{"compound": "Sr2FeTeO6", "space_group": "P-1", "method": "r2SCAN+U", "average Bader charge of Sr [e]": 1.64, "average Bader charge of Fe [e]": 1.52, "average Bader charge of Te [e]": 3.40, "average Bader charge of O [e]": -1.37}
{"compound": "AlAuHf₂", "space_group": "Amm2", "method": "r2SCAN", "heat of formation [eV atom⁻¹]": -0.48}
{"compound": "IrGdRb₂O₆", "space_group": "Fm3̄m", "method": "r2SCAN", "largest local spin moment inside an integration sphere [μB]": 6.84}
{"compound": "BiNa₂SbS₄", "space_group": "P2/m", "method": "r2SCAN", "mean atomic volume [A^3/atom]": 23.4}
{"compound": "zinc metaborate", "space_group": "C2/c", "method": "r2SCAN", "calculated bandgap [eV]": 5.19}
{"compound": "Y2RhAuC", "space_group": "P4/mmm", "method": "r2SCAN", "mean Bader basin volume V_Bader of Y [Å³]": 15.0, "mean Bader basin volume V_Bader of Rh [Å³]": 21.9, "mean Bader basin volume V_Bader of Au [Å³]": 31.3, "mean Bader basin volume V_Bader of C [Å³]": 12.6}
{"compound": "GaCrNbC", "space_group": "P6̄m2", "method": "r2SCAN", "4d orbital population per Nb atom (occupied states)": 4.1, "occupied Nb 4d band center relative to the Fermi level [eV]": -3.14, "3d orbital population per Cr atom (occupied states)": 5.0, "occupied Cr 3d band center relative to the Fermi level [eV]": -2.58, "4s orbital population per Ga atom (occupied states)": 1.1, "occupied Ga 4s band center relative to the Fermi level [eV]": -6.40}
{"compound": "MgSb4Se7", "space_group": "C2/m", "method": "r2SCAN+rVV10", "hydrostatic pressure coefficient of the energy gap [meV/GPa]": -34.1, "calculated band-gap deformation potential dE_g/d ln V [eV]": 0.99, "calculated change in the smallest direct energy gap per unit volumetric strain [eV]": 0.99, "bulk modulus under hydrostatic loading [GPa]": 29.0}
{"compound": "FeMg₂F₆", "space_group": "P4₂/mnm", "method": "r2SCAN+U", "E_VBM − E_VBM(opposite spin) [eV]": 1.84, "absolute difference between majority- and minority-spin CBM energies [eV]": 0.07}
{"compound": "Bi₄CrTi₁₀Sb", "space_group": "I422", "method": "r2SCAN", "magnetization M [μ_B/atom]": 0.00}
{"compound": "Cu₂H₃F₆", "space_group": "C2/c", "method": "r2SCAN+U", "E_VBM − E_VBM(opposite spin) [eV]": 2.10, "absolute difference between majority- and minority-spin CBM energies [eV]": 2.11}
{"compound": "GaPtCa₂O₆", "space_group": "P2₁/c", "method": "HSE06", "calculated bandgap [eV]": 0.00}
{"compound": "Ni₂Mg₃Ge₃", "space_group": "Cmcm", "method": "r2SCAN", "bulk resistivity times mean free path along the axis where the product is largest [×10⁻¹⁶ Ω m²]": 21.7}
{"compound": "ordered ScPtGe₀.₅Si₁.₅", "space_group": "Cm", "method": "r2SCAN", "3d orbital population per Sc atom (occupied states)": 2.0, "occupied Sc 3d band center relative to the Fermi level [eV]": -2.71, "5d orbital population per Pt atom (occupied states)": 8.9, "occupied Pt 5d band center relative to the Fermi level [eV]": -4.67, "4s orbital population per Ge atom (occupied states)": 1.4, "occupied Ge 4s band center relative to the Fermi level [eV]": -9.09}
{"compound": "Li₈As₂Po", "space_group": "Immm", "method": "r2SCAN", "mean atomic volume [A^3/atom]": 17.1}
{"compound": "La2PtAu", "space_group": "P21/m", "method": "r2SCAN", "modulus of rigidity [GPa]": 18.3, "Young's modulus [GPa]": 50.8, "Poisson ratio (ν)": 0.39, "density ρ [g cm⁻³]": 10.5, "bulk modulus under hydrostatic loading [GPa]": 76.6, "elastic anisotropy index Aᵁ": 0.99}
{"compound": "Mg2Ga5Al2", "space_group": "P-1", "method": "r2SCAN", "real part ε1 of the complex permittivity for 633 nm light": -26, "imaginary dielectric function ε2(633 nm)": 26}
{"compound": "LiFrAt₂", "space_group": "P4/nmm", "method": "r2SCAN+rVV10", "average Bader charge of Fr [e]": 0.81, "average Bader charge of Li [e]": 0.89, "average Bader charge of At [e]": -0.85}
{"compound": "LaTaRu2", "space_group": "P4/mmm", "method": "r2SCAN", "5d orbital population per La atom (occupied states)": 2.3, "occupied La 5d band center relative to the Fermi level [eV]": -2.14, "4f orbital population per La atom (occupied states)": 0.3, "occupied La 4f band center relative to the Fermi level [eV]": -1.38, "5d orbital population per Ta atom (occupied states)": 3.6, "occupied Ta 5d band center relative to the Fermi level [eV]": -3.27}
{"compound": "Cu₂BaSb₂", "space_group": "I4/mmm", "method": "r2SCAN", "Drude plasma frequency [eV]": 3.70, "rms band velocity at the Fermi level [×10⁵ m/s]": 7.34, "product of electrical resistivity ρ and carrier mean free path λ [×10⁻¹⁶ Ω m²]": 29.4, "lowest Drude plasma frequency [eV]": 1.61, "maximum Drude plasma frequency [eV]": 4.39, "ρλ along the most favorable axis [×10⁻¹⁶ Ω m²]": 21.6}
{"compound": "CuPdTiZr", "space_group": "P4mm", "method": "r2SCAN", "reflection dip wavelength λ_dip [nm]": 670, "dip reflectance [%]": 55}
{"compound": "AgCuMgSc", "space_group": "F4̄3m", "method": "r2SCAN", "3d orbital population per Sc atom (occupied states)": 2.1, "occupied Sc 3d band center relative to the Fermi level [eV]": -1.71, "3d orbital population per Cu atom (occupied states)": 9.8, "occupied Cu 3d band center relative to the Fermi level [eV]": -3.02, "4d orbital population per Ag atom (occupied states)": 9.8, "occupied Ag 4d band center relative to the Fermi level [eV]": -5.50}
{"compound": "Ce2AsTe3", "space_group": "P-4m2", "method": "r2SCAN+rVV10", "principal component of the electric field gradient at the arsenic site [×10²¹ V/m²]": -29.9, "asymmetry parameter of the electric field gradient at As": 0.01, "unsigned quadrupole coupling constant (QCC) of As [MHz]": 225, "highest zero-field quadrupole resonance frequency of the As nuclei [MHz]": 112}
{"compound": "AgPt₄Ba₂Ge₃", "space_group": "P4̄m2", "method": "r2SCAN", "real part ε1 of the complex permittivity for 633 nm light": -1.5, "imaginary dielectric function ε2(633 nm)": 13}